Computed values

* HgZnSeTe in P3m1: DFT (PBEsol) computed highest occupied to lowest unoccupied eigenvalue gap 0.000 eV, computed largest gap near EF 0.304 eV
* MoWSe4 in P-1, Bi incorporated on the Mo sublattice, sublattice concentration 1/4: PBE+rVV10L computed highest occupied to lowest unoccupied eigenvalue gap 0.000 eV
* MoWS2Te2 in P3m1, neutral Mo-on-Te antisite (next to 3 Mo), supercell of 24 atoms: DFT (PBE) computed highest occupied to lowest unoccupied eigenvalue gap 0.089 eV
* half-Heusler BiNiLu in F-43m, Au incorporated on the Ni sublattice, x_Au = 25%: r2SCAN meta-GGA computed highest occupied to lowest unoccupied eigenvalue gap 0.000 eV
* epsilon-InSe in P-6m2, Bi substituting for Se (site 1 of 2), 6.25% Bi: PBE+D3(BJ) computed highest occupied to lowest unoccupied eigenvalue gap 0.000 eV
* BC8 Si, B substitutional, sublattice concentration 1/32: RPBE computed highest occupied to lowest unoccupied eigenvalue gap 0.000 eV
* NiSi3P4 in I-42m, neutral Ni-on-P antisite, 32-atom cell: WC computed highest occupied to lowest unoccupied eigenvalue gap 0.000 eV
* GeSi9 in Cm, B incorporated on the Si sublattice (site 6 of 9), x_B = 11.1%: DFT (PBEsol) computed highest occupied to lowest unoccupied eigenvalue gap 0.000 eV
* Mo4S2Se3Te3 in P3m1, neutral S vacancy defect (site 2 of 2), supercell of 36 atoms: HSE06 hybrid DFT computed highest occupied to lowest unoccupied eigenvalue gap 0.000 eV
* In3Ga2AlAs6 in P-4m2: DFT (PBEsol) computed highest occupied to lowest unoccupied eigenvalue gap 0.085 eV
* In2Ag2AsBr in Pmn21: r2SCAN meta-GGA computed highest occupied to lowest unoccupied eigenvalue gap 0.085 eV
* Sn2RbAsBr2 in P-6m2, neutral interstitial Rb, supercell of 24 atoms: r2SCAN meta-GGA computed highest occupied to lowest unoccupied eigenvalue gap 0.000 eV
* Cd2AsP3 in C2, neutral As-on-Cd antisite, supercell of 24 atoms: r2SCAN meta-GGA computed highest occupied to lowest unoccupied eigenvalue gap 0.000 eV
* Ge3Si5 in Pm: GFN1-xTB (tight binding) computed highest occupied to lowest unoccupied eigenvalue gap 0.133 eV
* TiSiO4 in Cmmm, Nb incorporated on the Ti sublattice, sublattice concentration 1/4: PBE0 computed highest occupied to lowest unoccupied eigenvalue gap 0.000 eV
* ZrTiS4 in P-3m1, neutral Zr vacancy, 24-atom cell: PBE+rVV10L (remark: doubtful: the moment doesn't fit the electron count, so bands are partly filled on this k-mesh) computed highest occupied to lowest unoccupied eigenvalue gap 0.000 eV
* Sb2Te3 in R-3m, neutral Sb vacancy defect, 35-atom supercell at -1% (0001) epitaxial strain: revPBE+D3(BJ) computed highest occupied to lowest unoccupied eigenvalue gap 0.000 eV
* SnSi3Ge4 in Amm2, at a (001) biaxial strain of +2.4%: LDA (VWN) computed highest occupied to lowest unoccupied eigenvalue gap 0.000 eV
* In7As4Sb3 in P1, Sn incorporated on the Sb sublattice (site 1 of 2), sublattice concentration 1/6: DFT (PBEsol) computed highest occupied to lowest unoccupied eigenvalue gap 0.000 eV
* LaAsTe in Pnma, Se incorporated on the As sublattice, x_Se = 25%: DFT (PBEsol) computed highest occupied to lowest unoccupied eigenvalue gap 0.000 eV
* Bi4Sb2Te5Se in P3m1: HSE06@PBE (remark: doubtful: the step to a band edge, which was taken from another method's bands, may not hold here) computed highest occupied to lowest unoccupied eigenvalue gap 0.115 eV
* YBiO4 in I41/amd, Lu substituting for Y, 1 in 4: HSE06@PBE computed highest occupied to lowest unoccupied eigenvalue gap 2.499 eV
* SnSiGe2 in P-4m2, B substituting for Si, 25% B: AM05 computed highest occupied to lowest unoccupied eigenvalue gap 0.000 eV
* AlGa3In2As6 in Cm: DFT-LDA computed highest occupied to lowest unoccupied eigenvalue gap 0.063 eV